First-principles data

Formula, System, Method, Remark, ΔE of the deepest bound state found vs. the separated reactants [eV], Energy of the separated products relative to the most strongly bound state found [eV]
(100) facet of HfF₄, "ligand transfer F* + SiCl2(CH3)2 → Cl* + SiFCl(CH3)2, which hands Cl to a top Hf atom (originally bonded to 6 F), surface unit cell of 1.52 nm²", ωB97M-V//r2SCAN+rVV10, not checked against measurements, -1.41, 1.18
ScF₃(100) (5-fold-coordinated site), "ligand transfer F* + AlCl2(CH3) → Cl* + AlFCl(CH3), which hands Cl to a top Sc atom (originally bonded to 5 F), surface unit cell of 1.62 nm²", rev-vdW-DF2//r2SCAN+rVV10, not checked against measurements, -2.88, 2.75